DFT results

| formula | space group | functional | result |
|---|---|---|---|
| ErCr₆Ge₆ | Amm2 | r²SCAN | Bader volume averaged over Er sites 15.2 Å3; Bader volume averaged over Cr sites 12.1 Å3; Bader volume averaged over Ge sites 19.3 Å3 |
| Mg₆Rh₂Ag | P4₂/mnm | r²SCAN | Bader volume averaged over Mg sites 6.9 Å3; Bader volume averaged over Rh sites 43.9 Å3; Bader volume averaged over Ag sites 26.8 Å3 |
| copper iodide | P4/nmm | r²SCAN+rVV10 | Bader volume averaged over Cu sites 14.4 Å3; Bader volume averaged over I sites 37.8 Å3 |
| CsI2 | C2/m | r²SCAN+rVV10 | Bader volume averaged over Cs sites 40.2 Å3; Bader volume averaged over I sites 53.8 Å3 |
| FeNi₂Cu | P4/mmm | r²SCAN | Bader volume averaged over Fe sites 10.4 Å3; Bader volume averaged over Ni sites 11.4 Å3; Bader volume averaged over Cu sites 11.0 Å3 |
| NbV₂Al₄ | I4/mmm | r²SCAN | Bader volume averaged over Nb sites 18.8 Å3; Bader volume averaged over V sites 13.2 Å3; Bader volume averaged over Al sites 15.5 Å3 |
| Ca2LaZn | I4/mmm | r²SCAN | Bader volume averaged over Ca sites 23.3 Å3; Bader volume averaged over La sites 37.5 Å3; Bader volume averaged over Zn sites 46.5 Å3 |
| TlGaUCl₆ | P3̄1c | r²SCAN+U | Bader volume averaged over Tl sites 34.4 Å3; Bader volume averaged over Ga sites 24.4 Å3; Bader volume averaged over U sites 19.2 Å3; Bader volume averaged over Cl sites 35.7 Å3 |
| KNa₂Sn₂I₇ | Imm2 | r²SCAN+rVV10 | Bader volume averaged over K sites 25.5 Å3; Bader volume averaged over Na sites 10.0 Å3; Bader volume averaged over Sn sites 24.8 Å3; Bader volume averaged over I sites 53.0 Å3 |
| Mg6MnS8 | Fm-3m | r²SCAN | Bader volume averaged over Mg sites 5.6 Å3; Bader volume averaged over Mn sites 9.3 Å3; Bader volume averaged over S sites 28.9 Å3 |
| ZnMn₂O₈ | P3̄ | r²SCAN+rVV10 | Bader volume averaged over Zn sites 8.1 Å3; Bader volume averaged over Mn sites 7.1 Å3; Bader volume averaged over O sites 14.9 Å3 |
| Ag₃Au₂Ga₃ | Cmcm | r²SCAN | Bader volume averaged over Ag sites 17.5 Å3; Bader volume averaged over Au sites 20.6 Å3; Bader volume averaged over Ga sites 14.9 Å3 |
| Pd₂PtAs | Cmcm | r²SCAN | Bader volume averaged over Pd sites 15.2 Å3; Bader volume averaged over Pt sites 18.7 Å3; Bader volume averaged over As sites 13.1 Å3 |
| ScNiBN | P4/nmm | r²SCAN | Bader volume averaged over Sc sites 9.2 Å3; Bader volume averaged over Ni sites 11.1 Å3; Bader volume averaged over B sites 6.3 Å3; Bader volume averaged over N sites 13.5 Å3 |
| SrLaPt₂ | P2₁/m | r²SCAN | Bader volume averaged over Sr sites 19.5 Å3; Bader volume averaged over La sites 21.8 Å3; Bader volume averaged over Pt sites 31.2 Å3 |
| Zr5NbFe4 | P4/mmm | r²SCAN | Bader volume averaged over Zr sites 15.0 Å3; Bader volume averaged over Nb sites 23.3 Å3; Bader volume averaged over Fe sites 18.2 Å3 |